{"compound": "rhombohedral GaB3N3As", "space_group": "R3m", "method": "GGA-PBEsol", "remark": "without LO-TO splitting", "maximum zone-center phonon frequency (no LO-TO splitting) [1/cm]": 1151}
{"compound": "cubic NaAu3HfTe4", "space_group": "P-43m", "method": "MS1", "theoretical lowest direct band-gap energy E_dir [eV]": 0.846}
{"compound": "rhombohedral NaLiNb2O6", "space_group": "R3", "method": "r²SCAN", "theoretical bandgap [eV]": 4.51}
{"compound": "cubic FeGaGe", "space_group": "F-43m", "method": "r²SCAN", "theoretical bandgap [eV]": 0.00}
{"compound": "antifluorite K2S", "method": "HSEsol", "theoretical lowest direct band-gap energy E_dir [eV]": 3.566}
{"compound": "hexagonal LuHAt2", "space_group": "P63/mmc", "system": "under 2 GPa pressure", "method": "rVV10", "softest optical mode frequency at q = 0 (negative if unstable) [1/cm]": 16.74}
{"compound": "orthorhombic In3GaAlP5", "space_group": "Imm2", "method": "PET-OMAD-S (machine-learned potential)", "ΘD (elastic) [K]": 329.7}
{"compound": "BaSrLa2F10", "space_group": "C2", "method": "HSE", "volume per atom [Å³/atom]": 16.0}